formula  case  functional  remark  result
non-crystalline In–Ga–Zn oxide with [In]:[Ga]:[Zn] = 2:1:3  Zn atom (bonded to 4 O; 2.87 Å from the defect) at an O vacancy holding two H (charge +2; as one H on metal and a hydroxyl; the missing O was bonded to 4 In; nearest metals In at 2.2 Å, In at 2.2 Å, In at 2.5 Å, Zn at 3.0 Å and In at 3.1 Å)  r2SCAN  such values missed their lab check; a learned potential made the glass; includes a lasting rearrangement of the glass; the sign means little, as η is near 1  quadrupole coupling C_Q of ⁶⁷Zn -22.3 MHz; field-gradient asymmetry η 0.99
a-In-Zn-O (cation ratio In:Zn = 1:5)  Zn atom (bonded to 4 O; 2.54 Å from the defect) at an O vacancy holding two H (charge 0; as two H on metals; the missing O was bonded to 2 In and 2 Zn; nearest metals Zn at 1.9 Å, In at 2.2 Å, In at 2.5 Å, Zn at 2.7 Å and Zn at 3.6 Å)  r2SCAN  such values missed their lab check; a learned potential made the glass; the sign means little, as η is near 1  quadrupole coupling C_Q of ⁶⁷Zn 20.6 MHz; field-gradient asymmetry η 0.93
non-crystalline In–Ga–Zn oxide with [In]:[Ga]:[Zn] = 1:3:6  Zn atom (bonded to 4 O at 1.95 to 2.16 Å), defect-free, quenched sample 5  LAK on r²SCAN geometries  such values missed their lab check; a learned potential made the glass  quadrupole coupling C_Q of ⁶⁷Zn 23.1 MHz
non-crystalline In–Ga–Zn oxide with [In]:[Ga]:[Zn] = 3:2:1  Zn atom (bonded to 4 O; 2.91 Å from the defect) at interstitial H (charge +1; as a hydroxyl; nearest metals Ga at 2.4 Å, Zn at 2.5 Å, Ga at 2.8 Å, Zn at 2.9 Å and Ga at 3.1 Å)  LAK on r²SCAN geometries  such values missed their lab check; a learned potential made the glass  quadrupole coupling C_Q of ⁶⁷Zn -22.3 MHz
a-Ga-Zn-O (cation ratio Ga:Zn = 1:2)  Zn atom (bonded to 4 O; 2.52 Å from the defect) at interstitial H (charge +1; as a hydroxyl; nearest metals Zn at 2.3 Å, Zn at 2.5 Å, Ga at 2.6 Å, Zn at 2.8 Å and Ga at 2.9 Å)  r2SCAN  such values missed their lab check; a learned potential made the glass; includes a lasting rearrangement of the glass  quadrupole coupling C_Q of ⁶⁷Zn -12.1 MHz; field-gradient asymmetry η 0.84
non-crystalline In–Ga–Zn oxide with [In]:[Ga]:[Zn] = 5:1:6  Zn atom (bonded to 4 O; 3.77 Å from the defect) at an O vacancy holding one H (charge -1; as H on metal; the missing O was bonded to 2 In and 1 Ga; nearest metals Ga at 1.6 Å, In at 1.7 Å, In at 2.4 Å, Zn at 3.3 Å and Zn at 3.7 Å)  HSE06 on r²SCAN geometries  such values missed their lab check; a learned potential made the glass; it may ionize in a larger cell; metals trap two of the electrons, and in HSE06 such forms are almost never as stable as charge +1  quadrupole coupling C_Q of ⁶⁷Zn 21.1 MHz
a-Ga-Zn-O (cation ratio Ga:Zn = 5:1)  Zn atom (bonded to 5 O; to 4 O without the defect; 3.28 Å from the defect) at interstitial H (charge -1; as H on metal; nearest metals Ga at 1.5 Å, Ga at 2.4 Å, Ga at 2.6 Å, Ga at 3.0 Å and Ga at 3.1 Å)  HSE06 on r²SCAN geometries  such values missed their lab check; a learned potential made the glass; usually not the lowest form at this charge  quadrupole coupling C_Q of ⁶⁷Zn 13.6 MHz
non-crystalline In–Ga–Zn oxide with [In]:[Ga]:[Zn] = 1:1:4  Zn atom (bonded to 4 O at 1.89 to 2.03 Å), defect-free, quenched sample 6  LAK on r²SCAN geometries  such values missed their lab check; a learned potential made the glass  quadrupole coupling C_Q of ⁶⁷Zn -18.9 MHz
a-Ga-Zn-O (cation ratio Ga:Zn = 2:1)  Zn atom (bonded to 4 O at 1.84 to 2.09 Å), defect-free, quenched sample 6  r²SCAN with semicore states  such values missed their lab check; a learned potential made the glass; the sign means little, as η is near 1  quadrupole coupling C_Q of ⁶⁷Zn 29.7 MHz
amorphous In-Zn oxide (In:Zn = 5:1)  Zn atom (bonded to 5 O; 3.71 Å from the defect) at an O vacancy holding two H (charge 0; as two H on metals; the missing O was bonded to 3 In; nearest metals In at 2.0 Å, In at 2.1 Å, In at 2.2 Å, In at 3.3 Å and Zn at 3.3 Å)  r2SCAN  such values missed their lab check; a learned potential made the glass  quadrupole coupling C_Q of ⁶⁷Zn -22.4 MHz; field-gradient asymmetry η 0.41
non-crystalline In–Ga–Zn oxide with [In]:[Ga]:[Zn] = 2:1:2  Zn atom (bonded to 5 O; to 4 O without the defect; 3.27 Å from the defect) at an O vacancy with one H 3.2 Å away (charge -1; as H on metal; the missing O was bonded to 1 In, 1 Ga and 2 Zn; the metals nearest to the vacant site are Ga at 1.5 Å, In at 1.9 Å, Zn at 2.2 Å, In at 3.0 Å and In at 3.6 Å)  LAK on r²SCAN geometries  such values missed their lab check; a learned potential made the glass; metals trap two of the electrons, and in HSE06 such forms are almost never as stable as charge +1; the sign means little, as η is near 1  quadrupole coupling C_Q of ⁶⁷Zn 18.9 MHz
a-In-Zn-O (cation ratio In:Zn = 2:1)  Zn atom (bonded to 3 O and 1 H; to 4 O without the defect; 1.82 Å from the defect) at interstitial H (charge -1; as H on metal; nearest metals In at 1.7 Å, Zn at 1.8 Å, In at 2.1 Å, In at 3.3 Å and In at 3.4 Å)  r2SCAN  such values missed their lab check; a learned potential made the glass; usually not the lowest form at this charge  quadrupole coupling C_Q of ⁶⁷Zn 51.7 MHz; field-gradient asymmetry η 0.31
amorphous In-Ga-Zn oxide (In:Ga:Zn = 1:4:1)  Zn atom (bonded to 4 O and 1 H; to 5 O without the defect; 1.76 Å from the defect) at an O vacancy holding one H (charge +1; as H on metal; the missing O was bonded to 1 In, 2 Ga and 1 Zn; nearest metals Ga at 1.8 Å, Zn at 2.1 Å, Ga at 2.3 Å, In at 2.4 Å and Ga at 3.5 Å)  LAK on r²SCAN geometries  such values missed their lab check; a learned potential made the glass  quadrupole coupling C_Q of ⁶⁷Zn 21.4 MHz
amorphous InGaZnO4  Zn atom (bonded to 4 O; 3.35 Å from the defect) at interstitial H (charge +1; as a hydroxyl; nearest metals In at 2.5 Å, Zn at 2.5 Å, Zn at 2.5 Å, Ga at 2.8 Å and Zn at 3.1 Å)  HSE06 on r²SCAN geometries  such values missed their lab check; a learned potential made the glass  quadrupole coupling C_Q of ⁶⁷Zn -31.1 MHz
non-crystalline In–Ga–Zn oxide with [In]:[Ga]:[Zn] = 1:2:1  Zn atom (neighbours O at 1.94, 2.03 and 2.05 Å; H at 1.64 Å; nearest metal Ga at 3.15 Å; 1.64 Å from the defect) at interstitial H (charge -1; as H on metal; nearest metals Zn at 1.6 Å, Ga at 1.9 Å, Ga at 3.0 Å, Ga at 3.1 Å and Ga at 3.2 Å)  HSE06 on r²SCAN geometries  such values missed their lab check; a learned potential made the glass; usually not the lowest form at this charge  quadrupole coupling C_Q of ⁶⁷Zn 11.5 MHz; field-gradient asymmetry η 0.37
amorphous In-Zn oxide (In:Zn = 1:2)  Zn atom (bonded to 4 O; 3.87 Å from the defect) at an O vacancy with two H 4.3 Å away (charge 0; as two H on metals; the missing O was bonded to 4 In; the metals nearest to the vacant site are In at 2.2 Å, In at 2.7 Å, In at 2.7 Å, In at 2.9 Å and Zn at 3.0 Å)  HSE06 on r²SCAN geometries  such values missed their lab check; a learned potential made the glass; includes a lasting rearrangement of the glass  quadrupole coupling C_Q of ⁶⁷Zn 22.4 MHz